{"formula": "MgFePdPt", "sg": "F4̄3m", "xc": "r2SCAN", "volume [Å³ per atom]": 14.7}